{"compound": "Si2B2O7", "space_group": "C2", "method": "r2SCAN", "energy of formation [eV/atom]": -2.8}
{"compound": "CaN", "space_group": "R-3m", "method": "r2SCAN", "energy of formation [eV/atom]": -0.4}
{"compound": "Si6C8N3F15", "space_group": "P3", "method": "r2SCAN+rVV10", "energy of formation [eV/atom]": -2.2}
{"compound": "ZnBaS2", "space_group": "Pnma", "method": "PBEsol", "energy of formation [eV/atom]": -1.5}
{"compound": "FeCo2Be", "space_group": "Fm-3m", "method": "r2SCAN", "energy of formation [eV/atom]": -0.1}
{"compound": "AuSr2AgO4", "space_group": "C2/m", "method": "HSE06", "energy of formation [eV/atom]": -1.5}
{"compound": "SrHfB2O6", "space_group": "R-3c", "method": "r2SCAN", "energy of formation [eV/atom]": -3.2}
{"compound": "Ir3W", "space_group": "P63/mmc", "method": "PBE", "energy of formation [eV/atom]": -0.3}
{"compound": "Th7Te12", "space_group": "P-6", "method": "r2SCAN+rVV10", "energy of formation [eV/atom]": -1.5}
{"compound": "AgLi2Sb", "space_group": "F-43m", "method": "HSE06", "energy of formation [eV/atom]": -0.5}
{"compound": "TiI2F2", "space_group": "R3", "method": "r2SCAN+D4", "energy of formation [eV/atom]": -2.3}
{"compound": "Bi3Sr2K3Se8", "space_group": "R-3m", "method": "r2SCAN+rVV10", "energy of formation [eV/atom]": -1.3}